Calculated properties

1. monolayer of MoS2, then modified (S replaced by 2 O: 2.9 per nm²), recoil ejection of S from the surface, S bonded to 4 Mo atoms of the slab and 2.17 Å lower than the highest atom, initial velocity along the outward normal, 1.40 nm² supercell, T = 0 K: r²SCAN average S-Mo bond length to the surface before the kick 2.51 Å, net atomic charge from Bader analysis of the S atom about to be kicked -0.69 e, mean Bader charge ⟨q_Mo⟩ of its bonding partners before the recoil 1.42 e